First-principles data

formula; symmetry; case; functional; remark; result
VIn3Al8Sb12; P1; (001) surface; r2SCAN+rVV10; -; surface energy 0.78 J/m2
Cu1 Sn1 Ti1; P63mc; -; DFT-r2SCAN; the magnetic order is undecided; "largest atomic moment 0.41 μB; magnetisation 0.00 T; size of the spin polarisation at Fermi level 0.00 %; lead of parallel spins over the best other order -2 meV per magnetic atom"
Ir2Ga; Pnma; -; DFT-r2SCAN; -; bulk modulus 278 GPa
BaMgBiF; P4/nmm; Ge on Bi's site; the study of a defect (r2SCAN+rVV10, against HSE06's band edges); -; defect's formation energy in mid-gap, under the growth that favours it 0.21 eV